Relaxed structures from a DFT study of Cl substituting for Ni at the coincidence interface of Si-terminated NiSi2(111) with Si-terminated 3C-SiC(111)

They can include metastable forms and reference structures, such as a clean host or a free molecule. Learned potentials proposed many of the starting structures, and made any amorphous part.

A slab (C52ClNi35Si124, net moment 1 μB), relaxed in r2SCAN with the first 53 atoms held:
212
Lattice="11.424 0 0 -5.712 9.8935 0 0 0 33.66" pbc="T T F"
Si -5.708 9.89 13.763
Si 3.042 0.821 14.028
Si 6.178 1.5 14.024
Si 9.194 2.215 14.028
Si 0.776 2.957 14.002
Si 3.931 3.791 14.024
Si 7.038 4.592 14.024
Si 4.911 6.846 14.028
Si -3.531 7.741 14.002
Si 2.766 9.078 14.002
Si -1.379 5.365 14.056
Si 1.758 6.009 14.056
Si -0.368 8.403 14.056
C 9.785 0.465 14.499
C 1.231 1.185 14.499
C 6.131 8.232 14.499
C -1.005 3.548 14.603
C 2.133 4.172 14.607
C -3.157 5.958 14.607
C 0.004 6.592 14.64
C 3.144 7.24 14.603
C -2.128 8.987 14.603
C 1.035 9.646 14.607
C 4.431 2.074 14.676
C 7.415 2.792 14.676
C 5.301 5.017 14.676
Si 5.716 3.294 16.214
Si -5.708 9.89 16.165
Si -1.512 3.404 16.433
Si 1.989 3.573 16.428
Si -3.604 6.382 16.428
Si 3.522 6.873 16.433
Si -1.999 9.499 16.433
Si 1.626 9.821 16.428
Si 0.004 6.592 16.542
Ni 3.898 2.085 16.847
Ni 7.672 2.324 16.847
Ni 5.577 5.473 16.847
Ni 0.246 2.234 17.307
Ni -3.891 8.561 17.307
Ni 3.656 8.981 17.307
Ni -1.802 5.4 17.468
Ni 1.938 5.625 17.468
Ni -0.126 8.751 17.468
Si 2.005 0.93 17.752
Si 5.745 1.109 17.826
Si 9.618 1.262 17.752
Si 3.809 4.361 17.826
Si 7.593 4.412 17.826
Si 5.524 7.69 17.752
Si 0.129 4.414 18.026
Si -1.945 7.572 18.026
Si 1.827 7.79 18.026
Si 0.005 0.001 6.5
Si 3.084 0.756 6.508
Si 6.156 1.518 6.526
Si 9.226 2.284 6.51
Si 0.883 3.054 6.504
Si 3.957 3.802 6.524
Si 7.038 4.558 6.528
Si -1.316 5.332 6.507
Si 1.752 6.083 6.508
Si 4.836 6.839 6.505
Si -3.506 7.598 6.504
Si -0.429 8.365 6.508
Si 2.635 9.125 6.504
C 9.665 0.5 7.077
C 1.322 1.275 7.076
C 4.395 2.024 7.107
C 7.472 2.783 7.112
C -0.879 3.555 7.082
C 2.199 4.315 7.103
C 5.28 5.068 7.107
C -3.07 5.829 7.105
C 0.001 6.592 7.102
C 3.073 7.345 7.082
C 6.158 8.115 7.073
C -2.188 8.87 7.081
C 0.881 9.631 7.103
Si 9.664 0.496 8.978
Si 1.319 1.276 8.977
Si 4.394 2.026 9.012
Si 7.473 2.783 9.014
Si -0.883 3.556 8.985
Si 2.194 4.315 9.007
Si 5.28 5.071 9.011
Si -3.066 5.834 9.008
Si 0.003 6.591 9.006
Si 3.075 7.341 8.985
Si 6.163 8.114 8.976
Si -2.183 8.875 8.985
Si 0.882 9.627 9.007
C 4.839 0.248 9.614
C 7.911 0.999 9.61
C -0.452 1.783 9.562
C 2.631 2.542 9.61
C 5.715 3.294 9.624
C 8.791 4.058 9.616
C 0.432 4.819 9.616
C 3.518 5.576 9.615
C 6.605 6.344 9.608
C -1.747 7.107 9.616
C 1.325 7.849 9.616
C 4.396 8.602 9.562
C -3.934 9.393 9.561
Si -0.465 1.776 11.446
Si 4.409 8.594 11.446
Si -3.933 9.407 11.445
Si 4.837 0.254 11.516
Si 7.914 0.986 11.508
Si 2.618 2.545 11.508
Si 5.716 3.294 11.522
Si 8.787 4.053 11.517
Si 0.421 4.815 11.52
Si 3.523 5.575 11.517
Si 6.615 6.353 11.507
Si -1.744 7.12 11.52
Si 1.335 7.841 11.52
C -5.708 9.89 11.932
C 3.082 0.79 12.111
C 6.154 1.512 12.128
C 9.201 2.266 12.111
C 0.831 3.031 12.1
C 3.953 3.806 12.129
C 7.04 4.565 12.128
C -1.337 5.341 12.145
C 1.758 6.057 12.145
C 4.864 6.827 12.111
C -3.494 7.657 12.099
C -0.41 8.378 12.145
C 2.674 9.089 12.1
Si 3.835 2.166 19.267
Si 7.633 2.228 19.266
Si 5.684 5.486 19.266
Si 0.054 2.2 19.523
Si -3.821 8.741 19.525
Si 3.774 8.828 19.53
Si -1.872 5.465 19.662
Si 1.916 5.522 19.663
Si -0.032 8.779 19.665
Ni 1.986 1.073 20.195
Ni 5.742 1.16 20.19
Ni 9.5 1.18 20.203
Ni 3.854 4.334 20.187
Ni 7.552 4.387 20.19
Ni 5.66 7.631 20.195
Ni 0.036 4.366 20.401
Ni -1.938 7.673 20.399
Ni 1.899 7.721 20.406
Si -5.711 9.891 20.911
Si 3.844 0.008 21.037
Si 7.624 0.056 21.023
Si 1.957 3.255 21.025
Si 3.803 6.553 21.026
Si 7.565 6.567 21.036
Si 5.718 3.296 21.056
Si 9.492 3.326 21.051
Si -0.009 6.584 21.126
Si 1.949 1.094 22.544
Si 3.849 4.361 22.548
Si 5.701 7.657 22.546
Si 5.727 1.134 22.552
Si 9.502 1.141 22.555
Si 7.588 4.39 22.554
Si 0.019 4.379 22.677
Si -1.916 7.682 22.678
Si 1.894 7.69 22.686
Ni 0.002 -0.001 23.23
Ni 7.614 0.027 23.346
Ni 1.958 3.273 23.345
Ni 3.809 6.555 23.343
Ni 3.842 0.015 23.356
Ni 5.72 3.293 23.408
Ni 9.495 3.336 23.393
Ni 7.593 6.572 23.368
Ni -0.023 6.574 23.454
Si 0.004 2.196 24.074
Si 1.908 5.469 24.146
Si -3.813 8.796 24.08
Si 3.816 8.79 24.072
Si 3.83 2.188 24.175
Si 7.619 2.201 24.174
Si 5.706 5.49 24.17
Si 0.014 8.803 24.155
Si -1.937 5.511 24.296
Si 5.715 9.886 25.634
Si 7.624 0.003 25.713
Si 1.951 3.275 25.73
Si 3.818 6.571 25.709
Si -1.885 9.881 25.741
Si 5.735 3.299 25.774
Si -1.922 3.422 25.8
Si -3.699 6.507 25.777
Si -0.098 6.53 25.838
Ni 0.006 2.189 26.329
Ni -3.811 8.78 26.346
Ni 3.82 8.786 26.348
Ni 1.915 5.478 26.407
Ni 0.019 8.782 26.428
Ni 3.834 2.181 26.464
Ni 7.637 2.191 26.454
Ni 5.727 5.498 26.45
Si 1.893 1.089 27.117
Si 9.556 1.078 27.085
Si -0.007 4.379 27.101
Si -1.92 7.662 27.137
Si 1.934 7.681 27.101
Si 5.709 7.709 27.062
Si 5.731 1.084 27.156
Si 3.809 4.386 27.18
Si 7.64 4.409 27.19
Cl -0.389 4.548 29.129

A slab (C52ClNi35Si124, net moment 11.8 μB), relaxed in r2SCAN with the first 53 atoms held:
212
Lattice="11.424 0 0 -5.712 9.8935 0 0 0 33.66" pbc="T T F"
Si -5.708 9.89 13.763
Si 3.042 0.821 14.028
Si 6.178 1.5 14.024
Si 9.194 2.215 14.028
Si 0.776 2.957 14.002
Si 3.931 3.791 14.024
Si 7.038 4.592 14.024
Si 4.911 6.846 14.028
Si -3.531 7.741 14.002
Si 2.766 9.078 14.002
Si -1.379 5.365 14.056
Si 1.758 6.009 14.056
Si -0.368 8.403 14.056
C 9.785 0.465 14.499
C 1.231 1.185 14.499
C 6.131 8.232 14.499
C -1.005 3.548 14.603
C 2.133 4.172 14.607
C -3.157 5.958 14.607
C 0.004 6.592 14.64
C 3.144 7.24 14.603
C -2.128 8.987 14.603
C 1.035 9.646 14.607
C 4.431 2.074 14.676
C 7.415 2.792 14.676
C 5.301 5.017 14.676
Si 5.716 3.294 16.214
Si -5.708 9.89 16.165
Si -1.512 3.404 16.433
Si 1.989 3.573 16.428
Si -3.604 6.382 16.428
Si 3.522 6.873 16.433
Si -1.999 9.499 16.433
Si 1.626 9.821 16.428
Si 0.004 6.592 16.542
Ni 3.898 2.085 16.847
Ni 7.672 2.324 16.847
Ni 5.577 5.473 16.847
Ni 0.246 2.234 17.307
Ni -3.891 8.561 17.307
Ni 3.656 8.981 17.307
Ni -1.802 5.4 17.468
Ni 1.938 5.625 17.468
Ni -0.126 8.751 17.468
Si 2.005 0.93 17.752
Si 5.745 1.109 17.826
Si 9.618 1.262 17.752
Si 3.809 4.361 17.826
Si 7.593 4.412 17.826
Si 5.524 7.69 17.752
Si 0.129 4.414 18.026
Si -1.945 7.572 18.026
Si 1.827 7.79 18.026
Cl -1.323 5.346 4.433
Si 3.084 0.762 6.504
Si 6.155 1.517 6.52
Si 9.225 2.283 6.502
Si 0.882 3.048 6.498
Si 3.96 3.802 6.52
Si 7.033 4.561 6.518
Si -1.316 5.33 6.504
Si 1.757 6.08 6.499
Si 4.836 6.839 6.505
Si -3.505 7.606 6.499
Si -0.429 8.367 6.5
Si 2.635 9.125 6.5
Si -5.708 9.89 6.497
C 9.667 0.502 7.08
C 1.321 1.27 7.079
C 4.398 2.027 7.11
C 7.472 2.786 7.109
C -0.882 3.57 7.078
C 2.199 4.31 7.101
C 5.278 5.07 7.111
C -3.056 5.829 7.096
C -0.007 6.582 7.092
C 3.074 7.347 7.084
C 6.159 8.111 7.079
C -2.185 8.876 7.081
C 0.883 9.632 7.104
Si 9.664 0.497 8.98
Si 1.319 1.273 8.98
Si 4.396 2.027 9.014
Si 7.473 2.784 9.013
Si -0.882 3.557 8.984
Si 2.194 4.313 9.006
Si 5.279 5.071 9.014
Si -3.065 5.835 9.004
Si 0.004 6.592 9.001
Si 3.076 7.342 8.986
Si 6.163 8.113 8.98
Si -2.182 8.877 8.985
Si 0.883 9.628 9.007
C 4.84 0.249 9.614
C 7.911 0.999 9.609
C -0.452 1.785 9.56
C 2.631 2.541 9.609
C 5.716 3.294 9.624
C 8.791 4.058 9.615
C 0.433 4.819 9.615
C 3.517 5.576 9.615
C 6.607 6.342 9.606
C -1.746 7.107 9.614
C 1.323 7.848 9.612
C 4.396 8.602 9.563
C -3.934 9.391 9.562
Si -0.465 1.777 11.446
Si 4.409 8.594 11.447
Si -3.933 9.406 11.447
Si 4.838 0.254 11.517
Si 7.914 0.986 11.508
Si 2.618 2.544 11.508
Si 5.716 3.294 11.523
Si 8.787 4.054 11.517
Si 0.421 4.815 11.52
Si 3.522 5.575 11.517
Si 6.616 6.352 11.507
Si -1.744 7.12 11.519
Si 1.334 7.841 11.519
C -5.708 9.891 11.931
C 3.082 0.79 12.11
C 6.154 1.512 12.128
C 9.202 2.266 12.11
C 0.831 3.031 12.098
C 3.953 3.806 12.128
C 7.04 4.565 12.127
C -1.336 5.341 12.144
C 1.758 6.057 12.144
C 4.864 6.827 12.109
C -3.494 7.656 12.098
C -0.41 8.378 12.144
C 2.674 9.088 12.098
Si 3.835 2.167 19.267
Si 7.633 2.228 19.265
Si 5.682 5.487 19.266
Si 0.054 2.201 19.524
Si -3.821 8.746 19.525
Si 3.779 8.828 19.529
Si -1.873 5.468 19.664
Si 1.917 5.526 19.664
Si -0.03 8.782 19.664
Ni 1.986 1.079 20.201
Ni 5.742 1.161 20.19
Ni 9.499 1.177 20.2
Ni 3.851 4.334 20.191
Ni 7.55 4.387 20.187
Ni 5.663 7.632 20.197
Ni 0.036 4.369 20.394
Ni -1.937 7.679 20.394
Ni 1.903 7.726 20.4
Si -5.71 9.892 20.913
Si 3.844 0.012 21.038
Si 7.624 0.057 21.023
Si 1.952 3.26 21.037
Si 9.492 3.324 21.045
Si 3.806 6.555 21.027
Si 7.569 6.567 21.038
Si 5.716 3.297 21.057
Si -0.006 6.588 21.118
Si 9.505 1.135 22.55
Si 5.711 7.655 22.549
Si 1.948 1.101 22.55
Si 5.728 1.138 22.552
Si 3.845 4.363 22.553
Si 7.589 4.388 22.55
Si 0.016 4.383 22.673
Si -1.91 7.689 22.673
Si 1.904 7.697 22.679
Ni -5.705 9.892 23.231
Ni 7.614 0.03 23.349
Ni 3.816 6.557 23.345
Ni 3.844 0.022 23.36
Ni 1.947 3.283 23.365
Ni 5.718 3.295 23.411
Ni 9.498 3.327 23.376
Ni -0.011 6.582 23.433
Ni 7.609 6.567 23.375
Si -0.001 2.192 24.083
Si -3.808 8.795 24.081
Si 3.818 8.792 24.07
Si 3.825 2.196 24.181
Si 7.624 2.206 24.172
Si 1.913 5.481 24.154
Si 5.713 5.492 24.17
Si 0.015 8.802 24.152
Si -1.913 5.502 24.302
Si 5.714 9.888 25.636
Si 3.827 -0.001 25.742
Si 7.617 0.013 25.714
Si 1.919 3.299 25.745
Si 3.82 6.577 25.713
Si 5.729 3.301 25.775
Si -1.915 3.426 25.776
Si -3.703 6.514 25.773
Si -0.095 6.533 25.808
Ni -0.008 2.192 26.348
Ni -3.809 8.782 26.346
Ni 3.818 8.791 26.343
Ni 1.907 5.497 26.427
Ni 0.013 8.786 26.424
Ni 3.818 2.195 26.466
Ni 7.637 2.203 26.453
Ni 5.731 5.502 26.45
Si 1.893 1.086 27.107
Si 9.541 1.074 27.079
Si -0.034 4.397 27.124
Si -1.912 7.657 27.119
Si 1.933 7.702 27.095
Si 5.707 7.715 27.077
Si 5.724 1.094 27.168
Si 3.815 4.397 27.171
Si 7.655 4.414 27.174

A slab (C52ClNi35Si124, net moment 12.8 μB), relaxed in r2SCAN with the first 53 atoms held:
212
Lattice="11.424 0 0 -5.712 9.8935 0 0 0 33.66" pbc="T T F"
Si -5.708 9.89 13.763
Si 3.042 0.821 14.028
Si 6.178 1.5 14.024
Si 9.194 2.215 14.028
Si 0.776 2.957 14.002
Si 3.931 3.791 14.024
Si 7.038 4.592 14.024
Si 4.911 6.846 14.028
Si -3.531 7.741 14.002
Si 2.766 9.078 14.002
Si -1.379 5.365 14.056
Si 1.758 6.009 14.056
Si -0.368 8.403 14.056
C 9.785 0.465 14.499
C 1.231 1.185 14.499
C 6.131 8.232 14.499
C -1.005 3.548 14.603
C 2.133 4.172 14.607
C -3.157 5.958 14.607
C 0.004 6.592 14.64
C 3.144 7.24 14.603
C -2.128 8.987 14.603
C 1.035 9.646 14.607
C 4.431 2.074 14.676
C 7.415 2.792 14.676
C 5.301 5.017 14.676
Si 5.716 3.294 16.214
Si -5.708 9.89 16.165
Si -1.512 3.404 16.433
Si 1.989 3.573 16.428
Si -3.604 6.382 16.428
Si 3.522 6.873 16.433
Si -1.999 9.499 16.433
Si 1.626 9.821 16.428
Si 0.004 6.592 16.542
Ni 3.898 2.085 16.847
Ni 7.672 2.324 16.847
Ni 5.577 5.473 16.847
Ni 0.246 2.234 17.307
Ni -3.891 8.561 17.307
Ni 3.656 8.981 17.307
Ni -1.802 5.4 17.468
Ni 1.938 5.625 17.468
Ni -0.126 8.751 17.468
Si 2.005 0.93 17.752
Si 5.745 1.109 17.826
Si 9.618 1.262 17.752
Si 3.809 4.361 17.826
Si 7.593 4.412 17.826
Si 5.524 7.69 17.752
Si 0.129 4.414 18.026
Si -1.945 7.572 18.026
Si 1.827 7.79 18.026
Si 3.086 0.76 6.503
Si 6.155 1.518 6.52
Si 9.225 2.283 6.504
Si 0.881 3.048 6.499
Si 3.958 3.802 6.519
Si 7.034 4.563 6.519
Si -1.317 5.331 6.5
Si 1.756 6.079 6.5
Si 4.836 6.839 6.503
Si -3.505 7.605 6.499
Si -0.429 8.366 6.5
Si 2.634 9.124 6.499
Si -5.708 9.89 6.496
C 9.666 0.501 7.077
C 1.322 1.27 7.077
C 4.398 2.026 7.109
C 7.472 2.787 7.109
C -0.879 3.556 7.082
C 2.197 4.31 7.101
C 5.277 5.069 7.109
C -3.07 5.833 7.101
C 0.004 6.592 7.097
C 3.074 7.346 7.082
C 6.159 8.112 7.077
C -2.185 8.875 7.082
C 0.883 9.633 7.101
Si 9.664 0.497 8.979
Si 1.319 1.273 8.979
Si 4.395 2.027 9.013
Si 7.473 2.784 9.013
Si -0.883 3.557 8.985
Si 2.193 4.313 9.006
Si 5.278 5.071 9.013
Si -3.065 5.835 9.006
Si 0.004 6.592 9.003
Si 3.075 7.342 8.985
Si 6.164 8.112 8.979
Si -2.182 8.877 8.985
Si 0.883 9.628 9.006
C 4.84 0.249 9.614
C 7.911 1 9.608
C -0.452 1.783 9.561
C 2.631 2.541 9.608
C 5.716 3.294 9.624
C 8.791 4.059 9.614
C 0.432 4.82 9.614
C 3.516 5.575 9.614
C 6.605 6.342 9.608
C -1.746 7.107 9.614
C 1.324 7.85 9.614
C 4.396 8.602 9.561
C -3.933 9.391 9.561
Si -0.465 1.776 11.446
Si 4.409 8.594 11.446
Si -3.933 9.406 11.446
Si 4.838 0.254 11.516
Si 7.914 0.986 11.508
Si 2.618 2.544 11.508
Si 5.716 3.294 11.522
Si 8.787 4.054 11.517
Si 0.421 4.815 11.52
Si 3.522 5.574 11.517
Si 6.615 6.352 11.508
Si -1.744 7.12 11.519
Si 1.334 7.841 11.519
C -5.708 9.89 11.931
C 3.083 0.79 12.11
C 6.154 1.512 12.127
C 9.201 2.266 12.11
C 0.831 3.031 12.098
C 3.953 3.806 12.127
C 7.04 4.565 12.127
C -1.336 5.341 12.144
C 1.758 6.057 12.144
C 4.864 6.827 12.11
C -3.494 7.656 12.098
C -0.41 8.378 12.144
C 2.674 9.089 12.098
Si 3.835 2.166 19.267
Si 7.633 2.228 19.266
Si 5.683 5.486 19.266
Si 0.054 2.2 19.524
Si -3.821 8.741 19.525
Si 3.774 8.828 19.53
Si -1.872 5.466 19.662
Si 1.916 5.523 19.663
Si -0.032 8.779 19.665
Ni 1.986 1.073 20.195
Ni 5.742 1.16 20.19
Ni 9.499 1.18 20.204
Ni 3.854 4.334 20.186
Ni 7.551 4.387 20.19
Ni 5.66 7.631 20.195
Ni 0.036 4.366 20.401
Ni -1.938 7.673 20.399
Ni 1.898 7.721 20.406
Si -5.711 9.891 20.911
Si 3.844 0.008 21.037
Si 7.624 0.055 21.023
Si 1.956 3.255 21.025
Si 3.803 6.553 21.026
Si 7.565 6.567 21.036
Si 5.717 3.296 21.056
Si 9.492 3.326 21.051
Si -0.01 6.584 21.126
Si 1.948 1.094 22.544
Si 3.848 4.361 22.548
Si 5.701 7.657 22.546
Si 5.727 1.134 22.552
Si 9.501 1.141 22.555
Si 7.588 4.39 22.554
Si 0.018 4.379 22.677
Si -1.916 7.682 22.678
Si 1.894 7.69 22.687
Ni 0.002 -0.001 23.23
Ni 7.614 0.027 23.346
Ni 1.957 3.273 23.345
Ni 3.809 6.555 23.343
Ni 3.842 0.015 23.356
Ni 5.72 3.293 23.407
Ni 9.495 3.336 23.393
Ni 7.592 6.572 23.368
Ni -0.024 6.574 23.454
Si 0.004 2.196 24.075
Si 1.907 5.469 24.146
Si -3.813 8.796 24.08
Si 3.815 8.79 24.072
Si 3.829 2.188 24.175
Si 7.618 2.201 24.174
Si 5.706 5.49 24.17
Si 0.014 8.803 24.155
Si -1.937 5.511 24.296
Si 5.714 9.887 25.634
Si 7.624 0.003 25.713
Si 1.951 3.275 25.73
Si 3.818 6.571 25.709
Si -1.885 9.881 25.74
Si 5.735 3.299 25.773
Si -1.923 3.422 25.8
Si -3.7 6.507 25.777
Si -0.098 6.53 25.838
Ni 0.006 2.189 26.33
Ni -3.811 8.78 26.346
Ni 3.82 8.786 26.348
Ni 1.915 5.478 26.407
Ni 5.727 5.498 26.45
Ni 0.018 8.782 26.428
Ni 3.834 2.181 26.463
Ni 7.636 2.191 26.454
Si 1.893 1.089 27.118
Si 9.555 1.078 27.085
Si -0.008 4.379 27.101
Si -1.92 7.662 27.137
Si 1.934 7.681 27.101
Si 5.709 7.709 27.062
Si 5.731 1.084 27.156
Si 3.809 4.386 27.18
Si 7.639 4.409 27.19
Cl -0.392 4.551 29.129
